First-principles data

Q: What does PET-OMat-S (machine-learned potential) give for neutral Snᵢ in trigonal Au₃In₄Sn₂ in P3̄m1, trigonal (36-atom cell, from the pure elements)?
A: The formation enthalpy is 1.71 eV.

Task: estimate the PBEsol+DMFT result for Pt_Co (site 3 of 5) in trigonal Co₅Pd₄Ni in P3m1, trigonal (20% Pt).
Answer: maximum dynamically screened moment of a d shell in the paramagnetic state 1.778 Bohr magnetons and maximum short-time (τ = 0) d-shell moment 1.953 Bohr magnetons

Q: What does LDA give for rhombohedral CoPtGe₄ in R3̄m, rhombohedral?
A: The N(E) within ~0.4 eV of EF is 0.345 states/eV per atom.

Task: estimate the r2SCAN result for the (010) monoclinic ordered Hf₀.₅Ti₀.₅Si₀.₅Ge₀.₅ surface in P2₁/m, monoclinic (7.4 Å film).
Answer: average nearest-neighbor distance 2.541 Å, extent of the slab's atomic coordinates along the surface normal 5.907 Å and smallest interatomic separation 2.374 Å

Task: estimate the optPBE-vdW result for the (110) orthorhombic Mg₂Y₃Au₂AgIn surface in Amm2, orthorhombic (5.8 Å film).
Answer: N(E) within ~0.2 eV of EF 0.901 states/eV per atom

Task: estimate the PBEsol result for a neutral Zn vacancy in Co4ZnGa3 in P4/mmm (32-atom cell).
Answer: average outward relaxation of the first-neighbor shell around the defect -0.066 Å and maximum change in position of a host atom 0.078 Å

Task: estimate the PET-MAD-S 1.6 (machine-learned potential) result for a neutral Ga-on-Mg antisite (13-fold site) in Mg4GaSn3 in P4/mmm (32-atom cell, from the pure elements).
Answer: formation enthalpy 0.56 eV

Q: What does r2SCAN give for a sheet of PtTeSe4?
A: The CBM depth below vacuum is 4.56 eV.